At the HSE06 level, MnPd14Ga [P4/mmm] shows a density of states within about 0.4 eV of the Fermi level of 0.502 states/eV per atom, a spin polarisation near the Fermi level of -44.11 % and a largest spin moment on one atom of 4.441 μB.
At the PBEsol level, Hf4RuRh3 [I4/mmm] shows an elastic constant C33 of 235.8 GPa, an elastic constant C44 of 65.70 GPa, a Poisson's ratio (Hill average) of 0.388, a longitudinal speed of sound in a polycrystal of 4.325 km/s, a transverse speed of sound in a polycrystal of 1.849 km/s and an elastic Debye temperature of 242.9 K.
According to PET-OMAD-S (machine-learned potential), the (110) surface of CdSn4Te5 [I4] (13.9 Å film) has a surface energy of 0.33 J/m2.
According to PET-OMat-S (machine-learned potential), Sc2Au3In [P-3m1] has an energy of formation of -0.72 eV/atom.